{"compound": "wurtzite SiGe", "system": "+1.2% biaxial strain in the (0001) plane", "method": "M08-HX", "calculated smallest direct gap [eV]": 3.194}
{"compound": "Pb₅Se₄Te", "space_group": "R-3m, No. 166", "method": "HSE06", "calculated smallest direct gap [eV]": 0.862}
{"compound": "TeO3", "space_group": "R-3c", "method": "GW (G₀W₀@HSE06)", "calculated smallest direct gap [eV]": 3.866}
{"compound": "BiTeF", "space_group": "P63mc", "system": "+2% biaxial strain in the (0001) plane", "method": "PBE0-1/3+SOC", "calculated smallest direct gap [eV]": 2.211, "E_strained − E_unstrained [meV atom⁻¹]": 5.475, "mean biaxial stress (tension positive) [GPa]": 1.495}
{"compound": "Al5AsSb4", "space_group": "R3m", "system": "+2% uniaxial strain along [1-100]", "method": "mBJ", "calculated smallest direct gap [eV]": 0.938}
{"compound": "wurtzite CdSe", "space_group": "P63mc", "method": "GW (G₀W₀@PBE)", "calculated smallest direct gap [eV]": 1.309, "experiment": "band gap = 1.74 eV (α, 298 K)"}
{"compound": "TiSiC₂", "space_group": "R3m, No. 160", "system": "-0.5% uniaxial strain along [0001]", "method": "HSE06", "calculated smallest direct gap [eV]": 2.220}
{"compound": "W₃MoS₃Se₅", "space_group": "P3m1, No. 156", "system": "at 3 GPa", "method": "r²SCAN0", "calculated smallest direct gap [eV]": 2.014}
{"compound": "ferroelectric LiTaO₃", "system": "+1.6% biaxial strain in the (10-10) plane", "method": "GW (G₀W₀@PBEsol)", "calculated smallest direct gap [eV]": 5.450, "experiment": "unstrained LiTaO3 (R3c): smallest direct gap = 4.9 eV (298 K)"}
{"compound": "MgTiO₃", "space_group": "C2/m, No. 12", "system": "on the lattice of MgSiO3", "method": "HSE06", "calculated smallest direct gap [eV]": 5.585, "experiment": "unstrained MgTiO3 (geikielite, R-3): band gap = 3.7 eV"}
{"compound": "MgH₄O₂Br₂", "space_group": "C2/m, No. 12", "method": "evGW@r²SCAN", "calculated smallest direct gap [eV]": 8.517}
{"compound": "Ga4Al3P4As3", "space_group": "R3m", "method": "HISS", "calculated smallest direct gap [eV]": 2.436}